Computed values

[HISS] F dopant at the O site of amorphous Ga-Zn-O with cation ratio Ga:Zn = 5:1, mean of the values at the individual sites (remark: a learned potential made the glass; not checked against measurements): (+1/-1) charge transition level below the CBM = 0.26 eV
[r2SCAN+rVV10] Al0.75Sc0.25N, layered hexagonal, buckling suppressed by constraint, cation-site dopants Zn (4.17%) and Zr (4.17%), stress-free, Al32Sc12Zr2Zn2N48 SQS supercell, one configuration: average Bader charge per Al atom = 2.51 e, average Bader charge per Zr atom = 2.32 e, average Bader charge per Sc atom = 1.88 e, average Bader charge per Zn atom = 1.10 e, average Bader charge per N atom = -2.29 e
[r2SCAN+rVV10] SnS-type PbGeSSe monolayer with an upper Ge–S sublayer and a lower Pb–Se sublayer, optimized from a polar starting geometry (remark: not checked against measurements; another form is lower than the polar one): Z_eff per metal atom over its polar displacement = 4.1 e
[HSE06 ΔSCF on r2SCAN+rVV10 geometries] amorphous InGaZnO4 with 6.9 OH per nm², N atom (in C11H24N3Zr; bonded to 2 C and Zr) of reacted ZrCp(NMe2)3 (turned into C11H24N3Zr (with H from the slab, on Ga and O)), coverage 0.86 per nm² (remark: not checked against measurements; one small patch, and a learned potential made the glass; the surface is metastable, as it has a lower form; other products may be lower): N 1s BE shift relative to the average over 3 N atoms with 2 C and one Zr neighbor in free ZrCp(NMe2)3 molecules = 0.63 eV
[harmonic transition-state theory on r2SCAN+rVV10//rev-vdW-DF2] reaction RuCl4* + Si* → RuCl3* + SiCl* on Ru/Si-terminated CsCl-type RuSi(110) precovered with 14.4 Si per nm², supercell area of 0.97 nm² (remark: the same calculation in rev-vdW-DF2 missed its lab check on clean surfaces' barriers; the surface itself rearranges; the layer rearranges into a higher form than its reference, and a lower one may exist; an adsorbed state may be short-lived; only an estimate, as no saddle converged): log10 kb (s⁻¹ per site, unit coverages) at 300 °C = -26.8
[RPBE at r2SCAN's lattice] 3C-SiC, C vacancy adjacent to the H interstitial, 3C polytype, charge +3, nearly C3v symmetry, atom: the defect's H, with 2 Si as neighbours (remark: the H fills the vacancy): Einstein frequency along the stiffest axis (all other atoms fixed) = 740 cm-1
[LAK on r2SCAN geometries] amorphous In2O3, O atom (bonded to 4 In; 3.97 Å from the defect) at interstitial H (charge +1; as a hydroxyl; nearest metals In at 2.6 Å, In at 2.7 Å, In at 2.7 Å, In at 2.9 Å and In at 2.9 Å) (remark: such values missed their lab check; a learned potential made the glass): C_Q(¹⁷O) = -1.09 MHz
[optB88-vdW//rev-vdW-DF2] dissociation of adsorbed Cu(CH3N(CH3)CH2C(CH3)O) into adsorbed Cu and adsorbed CH3N(CH3)CH2C(CH3)O on the Al/Cu-terminated (001) surface of η2-CuAl, indexed with b < c < a (remark: the same calculation in rev-vdW-DF2 missed its lab check; the saddle has no imaginary mode on a rigid slab): transition-state energy relative to the adsorbed reactant = 0.57 eV
[PBEsol on rescaled r2SCAN geometries] cubic Rh [Fm-3m], pair of substitutional copper (replacing rhodium) and interstitial carbon atoms, separated by 3.32 Å, 3 host atoms adjacent to both, 6 Rh around C, 108-site supercell (remark: not checked against measurements): binding energy Eb (positive values indicate an attractive interaction) = 0.150 eV
[r2SCAN on HSE06 geometries] cubic Y2O3 [Ia-3], N on O's site next to a vacancy of O, charge 0, spin 1/2, about C1 symmetry, nucleus: O with 4 Y at 2.23 to 2.30 Å, 2.23 Å from the atom with the most spin (remark: in a test radical the isotropic part was over 25% off the all-electron value): isotropic hyperfine interaction with the oxygen-17 nucleus = -8.60 MHz, electron–nuclear dipolar coupling constant T for ¹⁷O (A∥ = A_iso + 2T) = -1.72 MHz
[r2SCAN ΔSCF on r2SCAN+rVV10 geometries] W(110) (clean surface), C atom (bonded to H and 2 C, and to W of the surface; one of 2 alike) of intact adsorbed Pt(MeCp)Me3, 0.88 nm⁻² coverage (remark: not checked against measurements; partly dissociated, with a bond stretched by over 18%; at best metastable, as a reacted form is lower): core-level C 1s binding-energy shift (relative to C bonded to H, 2 C and Pt in gaseous Pt(MeCp)Me3, C-C 1.43 Å, C-Pt 2.33 Å, after adding the adsorbate-free surface's work function) = -1.44 eV, initial-state part of the C 1s shift (relative to C bonded to H, 2 C and Pt in gaseous Pt(MeCp)Me3, C-C 1.43 Å, C-Pt 2.33 Å, after adding the adsorbate-free surface's work function) = 0.98 eV, final-state (screening) part of the C 1s shift (relative to C bonded to H, 2 C and Pt in gaseous Pt(MeCp)Me3, C-C 1.43 Å, C-Pt 2.33 Å, after adding the adsorbate-free surface's work function) = -2.42 eV
[ωB97X-D3(BJ)] the reactant complex of the gas-phase reaction Hf(N(CH3)2)3Cp + HOSiH2OSiH2OH → Hf(OSiH2OSiH2OH)(N(CH3)2)2Cp + HN(CH3)2, singlet; path: direct proton transfer from the second OH; second reactant: a molecular model of a pair of neighbouring silanols; surface modeled: silica: S_rel (298 K, 1 bar, separated reactants as zero) = -251.6 J/(mol K), length of the extra nitrogen-silicon bond connecting the two reaction partners = 1.96 Å, Mayer bond order for the additional inter-reactant N-Si bond = 0.61, sum of Hirshfeld atomic charges Σq over the fragment from reactant 1 = 0.14 e
[LAK on r2SCAN geometries] a-InGaO (In:Ga = 2:1), O atom (neighbours In at 2.16 Å (which has 5 O), In at 2.18 Å (5 O), In at 2.24 Å (5 O), In at 2.44 Å (6 O); 2.33 Å from the defect) at an O vacancy holding one H (charge +1; as H on metal; the missing O was bonded to 2 In and 1 Ga; nearest metals Ga at 1.9 Å, In at 2.3 Å, In at 2.6 Å, In at 3.2 Å and In at 3.4 Å) (remark: such values missed their lab check; a learned potential made the glass): C_Q(¹⁷O) = 2.42 MHz, EFG asymmetry parameter η = 0.49
[LAK] Hf on Mo's site in a stack of monoclinic HfO2(010) between Mo(110) electrodes with 5.6 more O per nm², outermost electrode layer at interface 1, site coordinated by 9 Mo + 2 O, 9.4×10¹³ cm⁻² (remark: one site in one model): net Bader charge of the Hf atom = 1.78 e
[LAK] orthorhombic Pd3Be [Cmcm] (remark: not checked against measurements): G/A (ballistic) across (001) = 0.548 ×10¹⁵ S/m², G/A (ballistic) across (100) = 0.727 ×10¹⁵ S/m², G/A (ballistic) across (010) = 0.586 ×10¹⁵ S/m², G/A (ballistic) across (110) = 0.704 ×10¹⁵ S/m², G/A (ballistic) across (101) = 0.692 ×10¹⁵ S/m², G/A (ballistic) across (011) = 0.539 ×10¹⁵ S/m²
[rev-vdW-DF2] amorphous SiO2 surface carrying 4.1 × 10¹⁴ OH/cm², band of the N-C stretch of CH2 bonded to C and N (mixed with the N-C stretch of CH3 bonded to N; 2 modes per cell) at the reacting site after the step O-H* + O-Hf(NEtMe)3* → (O)2Hf(NEtMe)2* + HNEtMe (earlier: Hf(NEtMe)4 binds at O-H and loses NEtMe as HNEtMe), 1.5 nm² surface cell (remark: such values missed their lab check in r2SCAN+rVV10; one small patch, and a learned potential made the glass; the product may have lower forms): harmonic band position averaged over modes with intensities as weights = 1140 cm-1